Calculated properties

Y6ScGaN8 (P2/m), neutral Li interstitial, 32-atom cell, from the pure elements | mBEEF (remark: doubtful: it includes the strain energy of another functional's geometry) | formation energy E_f 0.38 eV
trigonal In4Ga2Se5S (P3m1), neutral In vacancy defect (site 2 of 4), pure-element reservoirs, 36-atom supercell | SCAN+rVV10 (remark: doubtful: it includes the strain energy of another functional's geometry) | formation energy E_f 2.57 eV
rhombohedral Sb4Se3 (R-3m), neutral Sb vacancy defect (3-fold site), Sb-rich case, periodic cell with 28 atoms | rev-vdW-DF2 | formation energy E_f 1.65 eV
orthorhombic Zr3NbC4 (Cmmm), neutral Zr vacancy defect (site 1 of 2), pure-element reservoirs, 32-atom supercell | DFT-LDA (remark: doubtful: it includes the strain energy of another functional's geometry) | formation energy E_f 8.37 eV
tetragonal Au2Cu2Sn (P4/mbm), neutral Sn vacancy defect, pure-element reservoirs, 30-atom supercell | AM05 (remark: doubtful: it includes the strain energy of another functional's geometry) | formation energy E_f 1.99 eV
In5Ga2As2Sb5 (R3m), neutral Sb-on-In antisite (site 3 of 5), 42-atom cell, from the pure elements | DFT-LDA (remark: doubtful: it includes the strain energy of another functional's geometry) | formation energy E_f 1.34 eV
tetragonal In4PAs2Sb (P-42m), neutral In antisite on the P site, pure-element reservoirs, 32-atom supercell | DFT (PBEsol) | formation energy E_f 1.74 eV
cubic Sr2OsH6 (Fm-3m), neutral Os interstitial, pure-element reservoirs, 72-atom supercell | BLYP (remark: doubtful: it includes the strain energy of another functional's geometry) | formation energy E_f 4.25 eV
trigonal W2MoS5Te (P3m1), neutral S vacancy defect (site 3 of 5), pure-element reservoirs, 36-atom supercell | r2SCAN+D3(BJ) | formation energy E_f 3.81 eV
hexagonal Hf3Ti2Pt3 (P6_3/mcm), neutral Pt vacancy defect, pure-element reservoirs, 32-atom supercell | PET-MAD-S 1.6 (machine-learned potential) | formation energy E_f 4.26 eV
monoclinic Cd3HgZn2Se6 (Cm), neutral Se vacancy defect (next to 1 Cd, 1 Hg and 2 Zn), pure-element reservoirs, 36-atom supercell | PET-OMat-S+D3(BJ) (machine-learned potential) | formation energy E_f 1.75 eV
tetragonal CaPd2GaGe (P4/nmm), neutral Ge antisite on the Pd site (4-fold site), pure-element reservoirs, 30-atom supercell | DFT (PBEsol) | formation energy E_f 0.92 eV
rhombohedral SnGe3S2Se2 (R3m), neutral Sn antisite on the Ge site (site 3 of 3), pure-element reservoirs, 32-atom supercell | r2SCAN meta-GGA (remark: doubtful: it relaxed to a cell whose proportions differ from the given one's by over 8%) | formation energy E_f -0.37 eV
tetragonal TiNbZn2 (P4/mmm), neutral Ti vacancy defect, pure-element reservoirs, 32-atom supercell | DFT (PBEsol) | formation energy E_f 2.64 eV
cubic LaScNi4 (F-43m), neutral Ni vacancy defect, pure-element reservoirs, 24-atom supercell | DFT (PBEsol) | formation energy E_f 1.78 eV
tetragonal MgIr2O6 (P4_2/mnm), neutral Ir vacancy defect, pure-element reservoirs, 36-atom supercell | MS0 (remark: doubtful: it includes the strain energy of another functional's geometry) | formation energy E_f 5.56 eV